First-principles data

[rSCAN] Cr3S4 (R-3): density of states within about 0.4 eV of the Fermi level = 0.646 states/eV per atom